DFT results

vacant O site in amorphous In–W oxide (In:W = 5:1) | HISS (remark: a learned potential made the glass; leaves out levels buried in the valence band) | σ of the occupied KS defect level over sites, charge 0: 0.47 eV
O vacancy occupied by a single H atom in amorphous Ga-Sn-Zn-O (Ga:Sn:Zn = 1:2:4) | HSE06 (remark: a learned potential made the glass; not checked against measurements; leaves out levels buried in the valence band; some of its traps are shallow in r2SCAN, and may ionise in a larger cell) | σ of the occupied KS defect level over sites, charge -1: 0.29 eV